Relaxed structures from a DFT study of these cases:
- the Σ3 (111)[1-10] symmetric tilt grain boundary in fcc Au; pulled along its normal at 0 K with the lateral lattice held, 12-site bicrystal 2.9 Å across at its narrowest with boundaries 14 Å apart
- a perfect crystal of fcc Au; pulled normal to (111) at 0 K with the lateral lattice held and no shear, in its smallest cell

They can include metastable forms, forms that only their symmetry keeps from distorting, and reference structures, such as a clean host or a free molecule. Many lattices were held, and may come from another functional. Learned potentials proposed many of the starting structures, and made any amorphous part.

A periodic cell (12 Au atoms), relaxed in r2SCAN with the lattice held, which leaves a compressive stress of 0.5 GPa along z:
12
Lattice="2.9182 0 0 1.4591 2.5272 0 0 0 28.6335" pbc="T T T"
Au 2.916 2.527 -0.002
Au 1.454 1.685 2.391
Au 2.91 0.841 4.772
Au 2.91 2.526 7.157
Au 1.452 1.682 9.539
Au 2.913 0.84 11.922
Au 2.916 2.524 14.315
Au 2.918 0.84 16.708
Au 1.461 1.682 19.088
Au 2.922 2.525 21.473
Au 2.921 0.841 23.857
Au 1.459 1.684 26.239

A periodic cell (12 Au atoms), relaxed in r2SCAN with the lattice held, which leaves a tensile stress of 4.6 GPa along z:
12
Lattice="2.9182 0 0 1.4591 2.5272 0 0 0 29.4925" pbc="T T T"
Au 1.451 1.676 2.455
Au 2.915 0.832 4.909
Au 2.917 2.517 7.368
Au 1.46 1.679 9.826
Au 2.922 0.839 12.279
Au 2.925 2.526 14.74
Au 2.918 0.835 17.202
Au 1.456 1.674 19.654
Au 2.913 2.516 22.11
Au 2.909 0.831 24.566
Au 1.447 1.674 27.019
Au 2.904 2.517 29.483

A periodic cell (12 Au atoms), relaxed in r2SCAN with the lattice held, which leaves a tensile stress of 8.1 GPa along z:
12
Lattice="2.9182 0 0 1.4591 2.5272 0 0 0 30.3515" pbc="T T T"
Au 1.431 1.682 2.527
Au 2.897 0.845 5.051
Au 1.456 0.006 7.582
Au 1.479 1.688 10.113
Au 2.952 0.842 12.637
Au 1.501 0 15.171
Au 2.943 0.851 17.705
Au 1.469 1.695 20.229
Au 2.913 2.526 22.759
Au 2.899 0.836 25.29
Au 1.429 1.68 27.813
Au 2.884 2.524 30.346

A periodic cell (12 Au atoms), relaxed in r2SCAN with the lattice held, which leaves a tensile stress of 10.6 GPa along z:
12
Lattice="2.9182 0 0 1.4591 2.5272 0 0 0 31.2105" pbc="T T T"
Au 1.441 1.674 2.602
Au 2.899 0.832 5.198
Au 1.442 0.011 7.799
Au 1.481 1.696 10.401
Au 2.975 0.879 12.999
Au 1.509 0.013 15.602
Au 2.942 0.815 18.206
Au 1.485 1.69 20.802
Au 2.934 2.501 23.405
Au 2.902 0.82 26.008
Au 1.439 1.668 28.603
Au 2.863 2.515 31.204

A periodic cell (12 Au atoms), relaxed in r2SCAN with the lattice held, which leaves a tensile stress of 9.0 GPa along z:
12
Lattice="2.9182 0 0 1.4591 2.5272 0 0 0 32.0695" pbc="T T T"
Au 2.417 0.718 0.028
Au 3.133 1.991 2.605
Au 2.099 0.901 5.177
Au 2.17 2.527 7.73
Au 0.708 0.008 10.587
Au 1.425 1.295 13.204
Au 1.398 1.313 16.066
Au 2.986 2.065 18.641
Au 2.976 2.075 21.497
Au 2.996 2.066 24.349
Au 2.354 0.754 26.945
Au 3.121 1.997 29.525

A periodic cell (12 Au atoms), relaxed in r2SCAN with the lattice held, which leaves a tensile stress of 9.5 GPa along z:
12
Lattice="2.9182 0 0 1.4591 2.5272 0 0 0 32.9285" pbc="T T T"
Au 1.848 0.317 0.078
Au 2.378 1.699 2.653
Au 1.431 0.564 5.234
Au 1.76 2.059 7.816
Au 1.61 2.143 10.676
Au 1.488 2.231 13.534
Au 1.37 2.308 16.393
Au 4.159 2.392 19.254
Au 4.05 2.453 22.115
Au 3.932 2.506 24.974
Au 2.368 0.053 27.835
Au 2.788 1.471 30.425

A periodic cell (12 Au atoms), relaxed in r2SCAN with the lattice held, which leaves a tensile stress of 11.7 GPa along z:
12
Lattice="2.9182 0 0 1.4591 2.5272 0 0 0 33.7875" pbc="T T T"
Au 1.821 0.308 0.081
Au 2.368 1.704 2.719
Au 1.414 0.542 5.367
Au 1.775 2.002 8.027
Au 1.652 2.095 10.955
Au 1.524 2.194 13.883
Au 1.393 2.295 16.817
Au 4.179 2.392 19.755
Au 4.042 2.481 22.691
Au 2.449 0.03 25.622
Au 2.321 0.103 28.55
Au 2.757 1.468 31.221

A periodic cell (12 Au atoms), relaxed in r2SCAN with the lattice held, which leaves a tensile stress of 10.1 GPa along z:
12
Lattice="2.9182 0 0 1.4591 2.5272 0 0 0 34.217" pbc="T T T"
Au 2.531 1.598 -0.002
Au 2.145 1.367 2.845
Au 1.764 1.139 5.693
Au 1.383 0.919 8.542
Au 0.991 0.695 11.39
Au 0.612 0.49 14.24
Au 0.246 0.293 17.092
Au 2.806 0.092 19.945
Au 3.916 2.413 22.8
Au 3.578 2.215 25.655
Au 3.246 2.018 28.511
Au 2.891 1.811 31.363

A periodic cell (12 Au atoms), relaxed in r2SCAN with the lattice held, which leaves a tensile stress of 10.2 GPa along z:
12
Lattice="2.9182 0 0 1.4591 2.5272 0 0 0 34.0022" pbc="T T T"
Au 1.53 0.662 2.623
Au 1.265 0.57 5.489
Au 1.028 0.511 8.356
Au 0.792 0.442 11.228
Au 0.552 0.366 14.106
Au 0.312 0.289 16.988
Au 2.989 0.219 19.869
Au 2.747 0.157 22.747
Au 2.503 0.105 25.618
Au 2.256 0.066 28.485
Au 1.992 0.008 31.352
Au 2.443 1.569 33.978

A periodic cell (12 Au atoms), relaxed in PBEsol with the lattice held, which leaves a tensile stress of 0.2 GPa along z:
12
Lattice="2.8864 0 0 1.4432 2.4997 0 0 0 28.3215" pbc="T T T"
Au 1.437 1.657 2.356
Au 2.879 0.824 4.712
Au 2.88 2.49 7.069
Au 1.437 1.657 9.427
Au 2.882 0.824 11.783
Au 2.881 2.492 14.15
Au 2.881 0.825 16.516
Au 1.438 1.657 18.873
Au 2.881 2.49 21.23
Au 2.881 0.825 23.587
Au 1.439 1.659 25.944
Au 2.883 2.492 28.31

A periodic cell (12 Au atoms), relaxed in PBEsol with the lattice held, which leaves a tensile stress of 6.0 GPa along z:
12
Lattice="2.8864 0 0 1.4432 2.4997 0 0 0 29.1712" pbc="T T T"
Au 1.433 1.647 2.43
Au 2.869 0.824 4.856
Au 2.867 2.494 7.286
Au 1.42 1.664 9.716
Au 2.863 0.839 12.142
Au 1.417 0.011 14.578
Au 2.863 0.836 17.014
Au 1.421 1.661 19.44
Au 2.866 2.49 21.871
Au 2.868 0.82 24.302
Au 1.43 1.649 26.728
Au 2.878 2.475 29.165

A periodic cell (12 Au atoms), relaxed in PBEsol with the lattice held, which leaves a tensile stress of 10.0 GPa along z:
12
Lattice="2.8864 0 0 1.4432 2.4997 0 0 0 30.0208" pbc="T T T"
Au 2.876 2.461 -0.002
Au 1.424 1.642 2.504
Au 2.864 0.81 5
Au 2.867 2.477 7.503
Au 1.435 1.66 10.007
Au 2.862 0.849 12.502
Au 1.427 0.022 15.007
Au 2.872 0.837 17.513
Au 1.417 1.668 20.008
Au 2.854 2.491 22.512
Au 2.857 0.817 25.015
Au 1.43 1.636 27.513

A periodic cell (12 Au atoms), relaxed in PBEsol with the lattice held, which leaves a tensile stress of 12.9 GPa along z:
12
Lattice="2.8864 0 0 1.4432 2.4997 0 0 0 30.8705" pbc="T T T"
Au 1.393 1.646 2.572
Au 2.861 0.809 5.138
Au 2.856 2.465 7.712
Au 1.422 1.641 10.287
Au 2.845 0.864 12.854
Au 1.458 0.034 15.431
Au 2.881 0.83 18.006
Au 1.418 1.678 20.571
Au 1.396 0.007 23.147
Au 2.853 0.774 25.723
Au 1.448 1.638 28.291
Au 2.852 2.448 30.867

A periodic cell (12 Au atoms), relaxed in PBEsol with the lattice held, which leaves a tensile stress of 15.0 GPa along z:
12
Lattice="2.8864 0 0 1.4432 2.4997 0 0 0 31.7201" pbc="T T T"
Au 1.426 1.651 2.64
Au 2.859 0.821 5.275
Au 2.869 2.438 7.92
Au 1.441 1.625 10.567
Au 2.855 0.876 13.202
Au 1.479 0.082 15.852
Au 2.867 0.834 18.498
Au 1.399 1.696 21.135
Au 2.811 2.486 23.78
Au 2.828 0.751 26.432
Au 1.457 1.602 29.074
Au 2.838 2.443 31.713

A periodic cell (12 Au atoms), relaxed in PBEsol with the lattice held, which leaves a tensile stress of 13.3 GPa along z:
12
Lattice="2.8864 0 0 1.4432 2.4997 0 0 0 32.5698" pbc="T T T"
Au 2.864 1.503 0.006
Au 1.438 1.424 2.63
Au 2.875 1.397 5.25
Au 2.874 1.402 8.134
Au 1.425 1.399 10.756
Au 2.863 1.406 13.38
Au 2.867 1.426 16.28
Au 2.857 1.445 19.18
Au 2.126 0.186 21.816
Au 0.675 0.229 24.435
Au 2.131 0.223 27.055
Au 2.129 0.229 29.943

A periodic cell (12 Au atoms), relaxed in PBEsol with the lattice held, which leaves a tensile stress of 12.4 GPa along z:
12
Lattice="2.8864 0 0 1.4432 2.4997 0 0 0 32.145" pbc="T T T"
Au 2.922 2.171 0.224
Au 1.526 1.225 2.771
Au 0.759 0 5.355
Au 1.438 1.284 7.945
Au 2.848 1.95 10.495
Au 1.405 2.013 13.078
Au 2.839 2.026 15.678
Au 2.818 2.038 18.555
Au 2.808 2.053 21.43
Au 2.799 2.068 24.307
Au 2.81 2.095 27.183
Au 0.701 0.908 29.781

A periodic cell (12 Au atoms), relaxed in PBEsol with the lattice held, which leaves a tensile stress of 12.5 GPa along z:
12
Lattice="2.8864 0 0 1.4432 2.4997 0 0 0 31.9325" pbc="T T T"
Au 3.068 1.697 0.135
Au 1.63 1.563 2.733
Au 3.124 0.896 5.288
Au 3.848 2.196 7.892
Au 2.461 1.58 10.453
Au 1.019 1.62 13.044
Au 2.455 1.739 15.649
Au 2.418 1.761 18.522
Au 2.404 1.789 21.402
Au 3.743 2.038 24.028
Au 3.759 2.074 26.906
Au 1.513 0.812 29.513

A periodic cell (12 Au atoms), relaxed in RPBE with the lattice held, which leaves a compressive stress of 0.5 GPa along z:
12
Lattice="2.9687 0 0 1.4843 2.5709 0 0 0 29.1285" pbc="T T T"
Au 1.458 0.005 0.003
Au 1.465 1.717 2.437
Au 2.956 0.86 4.86
Au 1.474 0.002 7.285
Au 1.477 1.718 9.711
Au 2.963 0.861 12.133
Au 1.481 0.006 14.567
Au 2.962 0.863 17.001
Au 1.477 1.718 19.424
Au 1.474 0.005 21.849
Au 2.957 0.861 24.275
Au 1.466 1.718 26.698

A periodic cell (12 Au atoms), relaxed in RPBE with the lattice held, which leaves a tensile stress of 3.6 GPa along z:
12
Lattice="2.9687 0 0 1.4843 2.5709 0 0 0 30.0024" pbc="T T T"
Au 1.471 0.005 0.006
Au 1.475 1.715 2.512
Au 2.961 0.859 5.007
Au 1.48 0 7.507
Au 1.482 1.714 10.006
Au 2.966 0.851 12.503
Au 2.964 2.558 15.008
Au 2.965 0.848 17.513
Au 1.479 1.709 20.008
Au 2.96 2.568 22.508
Au 2.955 0.856 25.008
Au 1.472 1.717 27.503

A periodic cell (12 Au atoms), relaxed in RPBE with the lattice held, which leaves a tensile stress of 6.3 GPa along z:
12
Lattice="2.9687 0 0 1.4843 2.5709 0 0 0 30.8762" pbc="T T T"
Au 2.961 2.568 0.003
Au 1.48 1.734 2.58
Au 2.956 0.866 5.147
Au 2.925 2.558 7.722
Au 1.462 1.725 10.296
Au 2.971 0.827 12.865
Au 2.978 2.559 15.444
Au 2.976 0.847 18.019
Au 1.491 1.704 20.585
Au 1.476 0.004 23.16
Au 2.998 0.867 25.734
Au 1.483 1.726 28.302

A periodic cell (12 Au atoms), relaxed in RPBE with the lattice held, which leaves a tensile stress of 8.3 GPa along z:
12
Lattice="2.9687 0 0 1.4843 2.5709 0 0 0 31.7501" pbc="T T T"
Au 2.955 2.55 0.005
Au 1.471 1.736 2.655
Au 2.943 0.871 5.297
Au 2.915 2.554 7.944
Au 1.455 1.683 10.589
Au 2.938 0.819 13.228
Au 1.501 0.025 15.883
Au 2.975 0.838 18.529
Au 1.482 1.707 21.17
Au 1.476 0.011 23.816
Au 2.986 0.867 26.468
Au 1.474 1.722 29.111

A periodic cell (12 Au atoms), relaxed in RPBE with the lattice held, which leaves a tensile stress of 9.7 GPa along z:
12
Lattice="2.9687 0 0 1.4843 2.5709 0 0 0 32.6239" pbc="T T T"
Au 2.96 2.563 0.003
Au 1.465 1.707 2.724
Au 2.919 0.9 5.445
Au 1.406 0.001 8.162
Au 1.432 1.706 10.875
Au 2.936 0.818 13.594
Au 1.503 0.028 16.323
Au 2.993 0.862 19.035
Au 1.5 1.707 21.738
Au 1.489 0.044 24.462
Au 3.007 0.867 27.196
Au 1.433 1.716 29.917

A periodic cell (12 Au atoms), relaxed in RPBE with the lattice held, which leaves a tensile stress of 7.4 GPa along z:
12
Lattice="2.9687 0 0 1.4843 2.5709 0 0 0 33.0609" pbc="T T T"
Au 1.713 1.29 2.498
Au 1.743 1.345 5.436
Au 2.535 0.093 8.11
Au 2.544 0.159 11.063
Au 2.557 0.231 14.015
Au 2.562 0.313 16.964
Au 1.13 1.233 19.567
Au 2.657 2.17 22.148
Au 2.686 0.533 24.729
Au 1.247 1.456 27.334
Au 1.283 1.494 30.278
Au 0.815 0.071 32.916

A periodic cell (12 Au atoms), relaxed in RPBE with the lattice held, which leaves a tensile stress of 7.5 GPa along z:
12
Lattice="2.9687 0 0 1.4843 2.5709 0 0 0 32.8424" pbc="T T T"
Au 0.956 0.724 2.601
Au 0.889 0.731 5.544
Au 4.065 2.389 8.16
Au 2.81 1.42 10.781
Au 2.777 1.447 13.736
Au 2.753 1.491 16.69
Au 1.248 1.69 19.343
Au 2.72 1.939 21.972
Au 2.718 0.006 24.567
Au 1.167 0.771 27.178
Au 1.157 0.794 30.129
Au 3.277 2.038 32.786

A periodic cell (1 Au atom), relaxed in r2SCAN with the lattice held, which leaves a tensile stress of 0.1 GPa along z:
1
Lattice="-1.4591 -2.5272 0 1.4591 -2.5272 0 0 1.6848 2.3827" pbc="T T T"
Au 0 0 0

A periodic cell (1 Au atom), relaxed in r2SCAN with the lattice held, which leaves a tensile stress of 4.3 GPa along z:
1
Lattice="-1.4591 -2.5272 0 1.4591 -2.5272 0 0 1.6848 2.4542" pbc="T T T"
Au 0 0 0

A periodic cell (1 Au atom), relaxed in r2SCAN with the lattice held, which leaves a tensile stress of 8.0 GPa along z:
1
Lattice="-1.4591 -2.5272 0 1.4591 -2.5272 0 0 1.6848 2.5257" pbc="T T T"
Au 0 0 0

A periodic cell (1 Au atom), relaxed in r2SCAN with the lattice held, which leaves a tensile stress of 10.6 GPa along z:
1
Lattice="-1.4591 -2.5272 0 1.4591 -2.5272 0 0 1.6848 2.5971" pbc="T T T"
Au 0 0 0

A periodic cell (1 Au atom), relaxed in r2SCAN with the lattice held, which leaves a tensile stress of 12.2 GPa along z:
1
Lattice="-1.4591 -2.5272 0 1.4591 -2.5272 0 0 1.6848 2.6686" pbc="T T T"
Au 0 0 0

A periodic cell (1 Au atom), relaxed in r2SCAN with the lattice held, which leaves a tensile stress of 12.9 GPa along z:
1
Lattice="-1.4591 -2.5272 0 1.4591 -2.5272 0 0 1.6848 2.7401" pbc="T T T"
Au 0 0 0

A periodic cell (1 Au atom), relaxed in r2SCAN with the lattice held, which leaves a tensile stress of 12.8 GPa along z:
1
Lattice="-1.4591 -2.5272 0 1.4591 -2.5272 0 0 1.6848 2.8116" pbc="T T T"
Au 0 0 0

A periodic cell (1 Au atom), relaxed in r2SCAN with the lattice held, which leaves a tensile stress of 12.0 GPa along z:
1
Lattice="-1.4591 -2.5272 0 1.4591 -2.5272 0 0 1.6848 2.8831" pbc="T T T"
Au 0 0 0

A periodic cell (1 Au atom), relaxed in r2SCAN with the lattice held, which leaves a tensile stress of 10.2 GPa along z:
1
Lattice="-1.4591 -2.5272 0 1.4591 -2.5272 0 0 1.6848 2.9545" pbc="T T T"
Au 0 0 0

A periodic cell (1 Au atom), relaxed in r2SCAN with the lattice held, which leaves a tensile stress of 12.9 GPa along z:
1
Lattice="-1.4591 -2.5272 0 1.4591 -2.5272 0 0 1.6848 2.7937" pbc="T T T"
Au 0 0 0

A periodic cell (1 Au atom), relaxed in PBEsol with the lattice held, which leaves a tensile stress of 0.2 GPa along z:
1
Lattice="-1.4432 -2.4997 0 1.4432 -2.4997 0 0 1.6665 2.3567" pbc="T T T"
Au 0 0 0

A periodic cell (1 Au atom), relaxed in PBEsol with the lattice held, which leaves a tensile stress of 5.7 GPa along z:
1
Lattice="-1.4432 -2.4997 0 1.4432 -2.4997 0 0 1.6665 2.4274" pbc="T T T"
Au 0 0 0

A periodic cell (1 Au atom), relaxed in PBEsol with the lattice held, which leaves a tensile stress of 9.9 GPa along z:
1
Lattice="-1.4432 -2.4997 0 1.4432 -2.4997 0 0 1.6665 2.4981" pbc="T T T"
Au 0 0 0

A periodic cell (1 Au atom), relaxed in PBEsol with the lattice held, which leaves a tensile stress of 12.8 GPa along z:
1
Lattice="-1.4432 -2.4997 0 1.4432 -2.4997 0 0 1.6665 2.5688" pbc="T T T"
Au 0 0 0

A periodic cell (1 Au atom), relaxed in PBEsol with the lattice held, which leaves a tensile stress of 14.7 GPa along z:
1
Lattice="-1.4432 -2.4997 0 1.4432 -2.4997 0 0 1.6665 2.6396" pbc="T T T"
Au 0 0 0

A periodic cell (1 Au atom), relaxed in PBEsol with the lattice held, which leaves a tensile stress of 15.7 GPa along z:
1
Lattice="-1.4432 -2.4997 0 1.4432 -2.4997 0 0 1.6665 2.7103" pbc="T T T"
Au 0 0 0

A periodic cell (1 Au atom), relaxed in PBEsol with the lattice held, which leaves a tensile stress of 16.0 GPa along z:
1
Lattice="-1.4432 -2.4997 0 1.4432 -2.4997 0 0 1.6665 2.781" pbc="T T T"
Au 0 0 0

A periodic cell (1 Au atom), relaxed in PBEsol with the lattice held, which leaves a tensile stress of 15.3 GPa along z:
1
Lattice="-1.4432 -2.4997 0 1.4432 -2.4997 0 0 1.6665 2.8517" pbc="T T T"
Au 0 0 0

A periodic cell (1 Au atom), relaxed in PBEsol with the lattice held, which leaves a tensile stress of 13.8 GPa along z:
1
Lattice="-1.4432 -2.4997 0 1.4432 -2.4997 0 0 1.6665 2.9224" pbc="T T T"
Au 0 0 0

A periodic cell (1 Au atom), relaxed in PBEsol with the lattice held, which leaves a tensile stress of 11.8 GPa along z:
1
Lattice="-1.4432 -2.4997 0 1.4432 -2.4997 0 0 1.6665 2.9931" pbc="T T T"
Au 0 0 0

A periodic cell (1 Au atom), relaxed in PBEsol with the lattice held, which leaves a tensile stress of 15.8 GPa along z:
1
Lattice="-1.4432 -2.4997 0 1.4432 -2.4997 0 0 1.6665 2.8163" pbc="T T T"
Au 0 0 0

A periodic cell (1 Au atom), relaxed in PBEsol with the lattice held, which leaves a tensile stress of 15.9 GPa along z:
1
Lattice="-1.4432 -2.4997 0 1.4432 -2.4997 0 0 1.6665 2.7986" pbc="T T T"
Au 0 0 0

A periodic cell (1 Au atom), relaxed in RPBE with the lattice held, which leaves a tensile stress of 0.1 GPa along z:
1
Lattice="-1.4843 -2.5709 0 1.4843 -2.5709 0 0 1.714 2.4239" pbc="T T T"
Au 0 0 0

A periodic cell (1 Au atom), relaxed in RPBE with the lattice held, which leaves a tensile stress of 3.4 GPa along z:
1
Lattice="-1.4843 -2.5709 0 1.4843 -2.5709 0 0 1.714 2.4966" pbc="T T T"
Au 0 0 0

A periodic cell (1 Au atom), relaxed in RPBE with the lattice held, which leaves a tensile stress of 6.3 GPa along z:
1
Lattice="-1.4843 -2.5709 0 1.4843 -2.5709 0 0 1.714 2.5693" pbc="T T T"
Au 0 0 0

A periodic cell (1 Au atom), relaxed in RPBE with the lattice held, which leaves a tensile stress of 8.3 GPa along z:
1
Lattice="-1.4843 -2.5709 0 1.4843 -2.5709 0 0 1.714 2.642" pbc="T T T"
Au 0 0 0

A periodic cell (1 Au atom), relaxed in RPBE with the lattice held, which leaves a tensile stress of 9.5 GPa along z:
1
Lattice="-1.4843 -2.5709 0 1.4843 -2.5709 0 0 1.714 2.7148" pbc="T T T"
Au 0 0 0

A periodic cell (1 Au atom), relaxed in RPBE with the lattice held, which leaves a tensile stress of 9.6 GPa along z:
1
Lattice="-1.4843 -2.5709 0 1.4843 -2.5709 0 0 1.714 2.8602" pbc="T T T"
Au 0 0 0

A periodic cell (1 Au atom), relaxed in RPBE with the lattice held, which leaves a tensile stress of 8.8 GPa along z:
1
Lattice="-1.4843 -2.5709 0 1.4843 -2.5709 0 0 1.714 2.9329" pbc="T T T"
Au 0 0 0

A periodic cell (1 Au atom), relaxed in RPBE with the lattice held, which leaves a tensile stress of 7.1 GPa along z:
1
Lattice="-1.4843 -2.5709 0 1.4843 -2.5709 0 0 1.714 3.0056" pbc="T T T"
Au 0 0 0

A periodic cell (1 Au atom), relaxed in RPBE with the lattice held, which leaves a tensile stress of 9.8 GPa along z:
1
Lattice="-1.4843 -2.5709 0 1.4843 -2.5709 0 0 1.714 2.8238" pbc="T T T"
Au 0 0 0

A periodic cell (1 Au atom), relaxed in RPBE with the lattice held, which leaves a tensile stress of 9.9 GPa along z:
1
Lattice="-1.4843 -2.5709 0 1.4843 -2.5709 0 0 1.714 2.8057" pbc="T T T"
Au 0 0 0
